Calculated properties

[r2SCAN] Pd8Fe3 (space group I4/mmm, tetragonal): crystallographic density Dx = 10.76 g/cm³, energy relative to the most stable decomposition products = 16 meV atom⁻¹, E_coh = 4.40 eV atom⁻¹, N(EF) = 0.60 per eV per atom
[r2SCAN+rVV10] Nb4TaSr2O9 (space group P4/mmm, tetragonal): bulk elastic modulus = 204 GPa
[isotropic Eliashberg theory in r2SCAN] Al3NiY3Ge2 (space group P-62m, hexagonal): superconducting critical temperature Tc from the isotropic Eliashberg equations = 0.4 K
[r2SCAN] LiSiBO4 (space group I-4, tetragonal): aa component of the lattice thermal conductivity tensor at 300 K (BTE with r2SCAN force constants) = 28.43 W m-1 K-1, lattice thermal cond. κ_latt ∥ b (T = 300 K, r2SCAN, Boltzmann eq.) = 28.43 W m-1 K-1, lattice thermal conductivity along the c axis at 300 K (BTE, r2SCAN) = 27.01 W m-1 K-1, phonon mean free path at 50% cumulative lattice thermal conductivity at 300 K (BTE, r2SCAN) = 43.4 nm, isotopically pure average lattice thermal conductivity at 300 K (r2SCAN, BTE) = 28.57 W m-1 K-1, 4ph scattering rate Γ_4ph normalised by the total rate for heat-carrying modes at 300 K (BTE with r2SCAN force constants) = 5.8 %
[PBEsol] Pd5MgTe (space group P4/mmm, tetragonal): net magnetization = 0.00 μ_B/atom
[Meep, on r2SCAN] MnAl2Si (space group P42/mnm), gap: own, wavelength: 365, period: 100, width: 30, height: 250: TM transmittance of the wire-grid polarizer at 365 nm = 42 %
[r2SCAN] Nb3TiC4 (space group Cmmm, orthorhombic): √⟨v_F²⟩ = 7.06 10⁵ m/s, unscreened plasma frequency along a = 6.21 eV, plasma frequency for light polarized along b = 6.35 eV, plasma energy along the c direction = 6.32 eV
[r2SCAN] Zr5In2C3 (space group R-3m): ρph(300 K) along the most conductive axis = 13.28 μΩ·cm
[AMSET without the carriers' screening of phonons (r2SCAN's bands fitted to HSE06's, with spin-orbit coupling)] InMg2CuSe4 (space group I-42m, tetragonal), temperature: 600, bands: hse06, carriers: electrons, doping: 19: AMSET thermopower at n = 10¹⁹ cm⁻³ and T = 600 K = -178 μV/K, n-type PF_max at 600 K calculated with AMSET = 4.7 μW/(cm K²), AMSET power factor at 600 K and optimal electron doping along the most favourable axis = 5.0 μW/(cm K²), best-to-worst-axis S²σ ratio at 600 K from AMSET, at the electron concentration that maximizes the best-axis S²σ = 1.2, zT_max (n-type, 600 K, assumed κ_lat) = 0.24
[r2SCAN] Zn3Ag4 (space group I4/mmm, tetragonal), (103)-oriented surface: surface energy σ = 1.03 J/m²
[Boltzmann equation in r2SCAN+U, with Ag's mass set to 63.5] Ag2Ba4O7 (space group P2_1/c, monoclinic), temperature: 300, mass of: Ag, mass: 63.5: directionally averaged κL at 300 K from the r2SCAN+U phonon BTE with one element's mass altered = 1.62 W m-1 K-1, largest eigenvalue of the κl tensor at 300 K (Peierls–Boltzmann equation, r2SCAN+U, mass of one species rescaled) = 1.90 W m-1 K-1, r2SCAN+U BTE phonon thermal conductivity κph in the direction of poorest heat conduction at 300 K, with one element's atomic mass changed = 1.45 W m-1 K-1, lattice thermal conductivity anisotropy ratio κ_max/κ_min at 300 K (BTE, r2SCAN+U, one element's mass changed) = 1.32, r2SCAN+U BTE mean phonon thermal conductivity κph at 300 K with no isotope disorder and the mass of one element substituted = 1.63 W m-1 K-1, mean fractional linewidth ⟨Γ/ω⟩ at T = 300 K from the phonon BTE (r2SCAN+U, one element assigned a different mass) = 6.64 %
[Boltzmann equation in r2SCAN] ZrCuSiAs-type MnLaAsO (space group P4/nmm, tetragonal): mode-averaged phonon linewidth normalized by frequency at 300 K with the r2SCAN meta-GGA = 1.1 %
[r2SCAN] LaNb2Ge2 (space group I4/mmm): lowest Grüneisen coefficient of Brillouin-zone-centre vibrations with frequencies exceeding 50 cm⁻¹ = 1.26, Grüneisen parameter γ of the highest Γ-point mode = 1.51, pressure coefficient of the highest zone-center phonon frequency = 3.27 cm⁻¹ per GPa, maximum phonon frequency ω_max at the Gamma point (no NAC) = 256 cm^-1, pressure coefficient of the highest-frequency Raman mode = 3.27 cm⁻¹ per GPa, B (hydrostatic compression) = 119 GPa
[r2SCAN, quasi-harmonic to first order] Co5Mg2B4 (space group Fmmm, orthorhombic): mean linear thermal expansion coefficient at 300 K from r2SCAN = 6.9 10⁻⁶/K, average linear thermal expansion coefficient from 300 to 1000 K calculated with r2SCAN = 8.3 10⁻⁶/K, thermodynamic Gruneisen parameter γth at T = 300 K from the r2SCAN meta-GGA = 1.14, thermal pressure coefficient αK_T at 300 K calculated with r²SCAN = 3.66 MPa/K
[r2SCAN+rVV10] CuAu-I AlInAs2, (112)-oriented surface: surface energy σ = 0.82 J/m²
[HSE06, intrinsic part, bands filled at 300 K] RhLiTe2 (space group P-3m1, trigonal): HSE06 SHC = 16 ħ/e S/cm, SHC for spin along the spin-current direction (HSE06) = 22 ħ/e S/cm